{"formula": "hexagonal BaSr₃Mn₂Ti₂O₁₂", "sg": "P6₃/mmc", "xc": "r2SCAN", "magnetic moment [μB per atom]": 0.00}
{"formula": "orthorhombic PoO(TeO₃)", "sg": "Ima2", "xc": "r2SCAN+rVV10", "magnetic moment [μB per atom]": 0.00}
{"formula": "CaCu4S3", "sg": "R-3m", "xc": "r2SCAN", "magnetic moment [μB per atom]": 0.00}
{"formula": "ZrPdZn", "sg": "P63/mmc", "xc": "r2SCAN", "magnetic moment [μB per atom]": 0.00}
{"formula": "beta-K2Te2", "sg": "P63/mmc", "xc": "r2SCAN+rVV10", "magnetic moment [μB per atom]": 0.00}
{"formula": "orthorhombic Mg₂In₁₂Sn₁₀PTe₂₃", "sg": "Imm2", "xc": "r2SCAN", "magnetic moment [μB per atom]": 0.00}
{"formula": "trigonal CoPd₂", "sg": "P3̄m1", "xc": "r2SCAN", "magnetic moment [μB per atom]": 0.91}
{"formula": "Hf2TiAu2B4", "sg": "Immm", "xc": "r2SCAN", "magnetic moment [μB per atom]": 0.00}
{"formula": "orthorhombic ZnBeScAlO₅", "sg": "Pbam", "xc": "r2SCAN", "magnetic moment [μB per atom]": 0.00}
{"formula": "Pm2SeO6", "sg": "P21/c", "xc": "r2SCAN", "remark": "4f moments left out", "magnetic moment [μB per atom]": 0.00}
{"formula": "monoclinic KVTe₂", "sg": "C2/m", "xc": "r2SCAN+rVV10", "remark": "the magnetic order is undecided", "magnetic moment [μB per atom]": 0.52}
{"formula": "rhombohedral ZrGeSi₂Te₆", "sg": "R3", "xc": "optB88-vdW", "magnetic moment [μB per atom]": 0.00}
{"formula": "monoclinic BiGeSe₂I", "sg": "C2/m", "xc": "r2SCAN+D4", "magnetic moment [μB per atom]": 0.00}
{"formula": "Fe3RhPtGa", "sg": "Imm2", "xc": "r2SCAN", "magnetic moment [μB per atom]": 1.62}
{"formula": "rhombohedral DyInTe₂", "sg": "R3̄m", "xc": "r2SCAN+rVV10", "remark": "4f moments left out", "magnetic moment [μB per atom]": 0.00}
{"formula": "tetragonal HfNi₁₀ZnGa₈", "sg": "I4/m", "xc": "r2SCAN", "magnetic moment [μB per atom]": 0.00}
{"formula": "BeAl2GeAs4", "sg": "I-4", "xc": "r2SCAN+rVV10", "magnetic moment [μB per atom]": 0.00}
{"formula": "orthorhombic Pt₄CuAl", "sg": "Cmmm", "xc": "r2SCAN", "magnetic moment [μB per atom]": 0.00}
{"formula": "orthorhombic AgInSeS", "sg": "I2₁2₁2₁", "xc": "r2SCANh", "magnetic moment [μB per atom]": 0.00}
{"formula": "tetragonal Rb₂CuAl₄Si₂", "sg": "I4/mmm", "xc": "r2SCAN+rVV10", "magnetic moment [μB per atom]": 0.00}
{"formula": "tetragonal Ta₅SeS₂", "sg": "P4/nmm", "xc": "r2SCAN+D4", "magnetic moment [μB per atom]": 0.00}
{"formula": "tetragonal Ta₂₆W₃Bi", "sg": "P4/mmm", "xc": "PBEsol", "magnetic moment [μB per atom]": 0.00}
{"formula": "rhombohedral ZrSn(BO₃)₂", "sg": "R3̄", "xc": "r2SCAN+rVV10", "magnetic moment [μB per atom]": 0.00}
{"formula": "rhombohedral Ge₄TeSe₃", "sg": "R3m", "xc": "r2SCANh", "magnetic moment [μB per atom]": 0.00}
{"formula": "tetragonal SrCaHf₂O₆", "sg": "P4₂/nmc", "xc": "r2SCAN", "magnetic moment [μB per atom]": 0.00}
{"formula": "monoclinic RbBi₃O₅", "sg": "Pc", "xc": "PBEsol", "magnetic moment [μB per atom]": 0.00}
{"formula": "tetragonal CaPbV₂O₈", "sg": "I4̄m2", "xc": "r2SCAN", "magnetic moment [μB per atom]": 0.00}
{"formula": "orthorhombic Mo₉Zn₇Al₂₀", "sg": "Fmmm", "xc": "OFR2", "magnetic moment [μB per atom]": 0.00}
{"formula": "hexagonal Mn₃Co₂Si₃", "sg": "P6₃/mcm", "xc": "r2SCAN", "magnetic moment [μB per atom]": 1.29}
{"formula": "Ir6Pt2B8Br3", "sg": "P-1", "xc": "r2SCAN", "magnetic moment [μB per atom]": 0.00}
{"formula": "beta-PbO", "xc": "r2SCAN+rVV10", "magnetic moment [μB per atom]": 0.00}
{"formula": "orthorhombic Cd₄Te₃S", "sg": "Pmm2", "xc": "r2SCANh", "magnetic moment [μB per atom]": 0.00}